DFT results

[r2SCAN+rVV10] CsCuCl2 (space group Amm2): density = 3.91 g/cm³, energy relative to the most stable decomposition products = 79 meV atom⁻¹, E_coh per atom = 3.32 eV atom⁻¹